## Zn2SnO4 [#91], sodium-on-tin substitution (Na_Sn)
HSE06 results
remark: this charge state isn't settled
Na–O nearest-neighbour bond length for charge +3: 2.21 Å
off-centre displacement of the Na atom at charge +3: 2.17 Å
Na–O nearest-neighbour bond length for charge 0: 2.15 Å
off-centre displacement of the Na atom at charge 0: 0.27 Å
Na–O nearest-neighbour bond length for charge -1: 2.17 Å
off-centre displacement of the Na atom at charge -1: 0.27 Å

## ordered Mg0.5Zn0.5O [#26], interstitial sodium (Na_i), ordered alloy
DD-RSH-CAM results
Na–O nearest-neighbour bond length for charge +1: 2.15 Å